We ran RPBE//rev-vdW-DF2 on the reaction Ir(EtCp)(chd)* → Ir(EtCp)* + chd* on Ir(111) precovered with 7.4 O per nm² (1.61 nm² cell, chd: 1,3-cyclohexadiene) (remark: includes a transfer of charge that depends on the cell, and is probably overstated; an adsorbed state may be short-lived; DFT didn't follow the whole path; the reactant is unbound in this method, so this means little) and found that its activation barrier from the adsorbed reactant is 1.99 eV. When a Mg_Si-P_C pair in 4H-SiC (on the quasi-cubic site of C and the quasi-cubic site of Si, net spin 2 μB at charge +1 and 1 μB at charge 0) is calculated with DD-r²SCAN (remark: the spin is unsure; such values missed their lab check), the emission width at 0 K (electron capture at charge +1) is 0.40 eV. When the O interstitial near the amorphous HfO2/monolayer MoS2 interface (0.4 Å into the monolayer MoS2 from interface 1, bonded to 3 Hf at charge +1, bonded to 3 Hf at charge -2) is calculated with r²SCAN+rVV10 (remark: one site in one model; includes a wider rearrangement of the stack; the defect moves or rebonds away from this site; not converged with the cell's size; its depth differs with its charge; the same calculation in HSE06 missed its lab check), the transition level above valence band of monolayer MoS2 (0/-2) is 1.35 eV. We ran HSE on a near-interface V_O at the 4H-SiC(1-100)/SiO2 interface (5.5 Å from interface 1 in a-SiO2, coordinated by 2 Si) (remark: one site in one model; a metastable level; this method missed its lab check) and found that its transition level above valence band of 4H-SiC (+2/+1) is 0.84 eV, its transition level below conduction band of 4H-SiC (+2/+1) is 2.29 eV, its transition level above valence band of amorphous SiO2 (+2/+1) is 3.14 eV, its transition level below conduction band of amorphous SiO2 (+2/+1) is 4.33 eV, its transition level above valence band of 4H-SiC (+1/0) is 0.24 eV and its transition level below conduction band of 4H-SiC (+1/0) is 2.89 eV. When gaseous InH2I (name: dihydridoiodoindium) is calculated with binary-encounter-Bethe (BEB) theory on Hartree-Fock orbitals with an ωB97M-V threshold (remark: this method missed its lab check), the peak total electron-impact ionization cross section is 10.2 Å². We ran r²SCAN+rVV10 on a surface Ge atom (bonded to 3 Ge, and to N of the adsorbate; 0.5 Å below the adsorbate-free surface's top heavy atom; one of 2 alike) beside intact adsorbed ZrCp(NMe2)3 on bare Ge(100) p(2×2) surface with tilted dimers (θ = 0.78 nm⁻²) and found that its shortest bond length Ge-Ge is 2.47 Å, its longest bond length Ge-Ge is 2.59 Å and its bond length Ge-N (to the adsorbate) is 2.12 Å. When an O atom (bonded to 3 Ga; 3.79 Å from the defect) at interstitial H (charge +1; as a hydroxyl; nearest metals Ga at 2.4 Å, Ga at 2.4 Å, Ga at 2.6 Å, Zn at 2.7 Å and Zn at 3.1 Å) in Ga-Zn-O in the amorphous phase (Ga:Zn at. ratio 5:1) is calculated with HSE06 on r²SCAN geometries (remark: such values missed their lab check; a learned potential made the glass), the quadrupole coupling C_Q of ¹⁷O is 4.36 MHz. We ran GGA-PBEsol on the band of the C-C stretch of CH bonded to two C (mixed with the bend of CH bonded to two C; the 3rd highest in wavenumber of 4 such; one mode per cell) at the reacting site after the step O-H* + SiPh(OMe)3 → O-SiPh(OMe)2* + MeOH on amorphous SiO2 with a surface OH density of 4.1 nm⁻² (simulation cell of 1.5 nm²) (remark: such values missed their lab check in r2SCAN+rVV10; one small patch, and a learned potential made the glass; the product may have lower forms) and found that its harmonic wavenumber is 1284 cm-1. We ran r²SCAN on interstitial Be at the Sb core of the 90° Shockley partial in GaSb [F-43m] (Burgers vector 1/6⟨112⟩, line along ⟨110⟩, glide plane (111), core structure: glide set, with the double-period reconstruction, one defect per 17.3 Å of line) and found that its distance from Be to its nearest atom (in the bulk, charge 0) is 2.46 Å, its Löwdin charge of Be (in the bulk, charge 0) is 1.31 e and its relaxation volume (in the bulk, charge 0) is 4.2 Å³. We ran r²SCAN with a full core hole on an O atom (neighbours Ga at 1.92 Å (which has 4 O), Ga at 1.99 Å (5 O), In at 2.29 Å (5 O), In at 2.49 Å (5 O); 2.53 Å from the defect) at an O vacancy (charge +2; the missing O was bonded to 2 In and 2 Ga; nearest metals Ga at 2.1 Å, In at 2.3 Å, Ga at 2.4 Å, In at 2.7 Å and Ga at 3.3 Å) in amorphous phase of In-Ga-Zn-O with 2:3:1 cation stoichiometry (broadening width 1 eV, energies corrected to reproduce the experimental peak in ZnO) (remark: not checked against measurements; a learned potential made the glass) and found that its peak cross-section of the O K-edge absorption (1st of 2 peaks) is 1.56 Mb and its peak cross-section of the O K-edge absorption (2nd of 2 peaks) is 0.71 Mb. We ran r²SCAN+rVV10 on the band of the symmetric Sn-F stretch of F bonded to two Sn (6 modes per cell) on fluorinated rutile SnO2(110), with 4.7 terminal F and 4.7 bridging F per nm² (1.3 nm² cell) (remark: such values missed their lab check in r2SCAN+rVV10) and found that its harmonic wavenumber (intensity-weighted mean) is 458 cm-1. When the reaction AlH2(EtCp)* → AlH2* + (EtCp)* on Al/Co-terminated CoAl(110) is calculated with harmonic transition-state theory on optB88-vdW//rev-vdW-DF2 (remark: the same calculation in rev-vdW-DF2 missed its lab check on barriers; an adsorbate's ring lies on the surface, and has nearly left its metal; the saddle has no imaginary mode on a rigid slab), the log10 of the forward rate constant in s⁻¹ (200 °C) is 7.0, the log10 of the forward rate constant in s⁻¹ (300 °C) is 8.1 and the log10 of the forward rate constant in s⁻¹ (400 °C) is 8.9. We ran ωB97M-V/SMD//B3LYP-D4 on the fourth transition state in the aqueous cleavage of the Si-Si bond of SiH(NH2)2-SiH3 (a cluster model of silicon-rich nitride) by HF (3 further explicit waters, etchant at 1 mol/L, associative path; at this point: Si-Si breaks) and found that its Si-Si Wiberg bond order (bond to the leaving group) is 0.20, its intrinsic atomic orbital charge on the central Si is 1.58 e and its intrinsic atomic orbital charge on the leaving Si is -0.28 e. When the reaction H* + H* → H2(g) (recombinative desorption) at two bonded surface atoms (Ga-H and As-H) on otherwise clean GaAs(110) at ε∥ = +3.0% (surface supercell of 1.44 nm²) is calculated with r²SCAN+rVV10, the H-H distance at the transition state (a bond that the reaction forms) is 1.14 Å, the Ga-H distance at the transition state (a bond that the reaction breaks) is 1.68 Å, the As-H distance at the transition state (a bond that the reaction breaks) is 1.83 Å and the lower bound on the transition state's imaginary frequency is 1086 cm-1. We ran transition-state theory on r²SCAN+rVV10 on the ligand transfer O* + TiF4 → O-TiF3* + F*, which hands F to a top Al atom (originally bonded to 3 O) on clean (0001) facet of α-Al2O3 (cell area 1.37 nm²) (remark: not checked against measurements; a higher saddle may lie on the way) and found that its log10 of the rate constant of crossing the barrier in s⁻¹ (from the adsorbed state, 150 °C) is 11.4, its log10 of the rate constant of crossing the barrier in s⁻¹ (from the adsorbed state, 250 °C) is 11.7 and its log10 of the rate constant of crossing the barrier in s⁻¹ (from the adsorbed state, 350 °C) is 11.9. We ran r²SCAN on HSE06 geometries on In on Hf's site next to Zr on Hf's site in monoclinic HfO2 [P21/c] (charge 0, spin 1/2, about C1 symmetry, nucleus: O with 3 Hf at 2.09 to 2.15 Å and 1 O at 2.33 Å, 2.33 Å from the atom with the most spin) (remark: in a test radical the isotropic part was over 25% off the all-electron value) and found that its isotropic ¹⁷O hyperfine coupling a is -58.1 MHz and its axial ¹⁷O hyperfine coupling b (A∥ = a + 2b) is -49.6 MHz.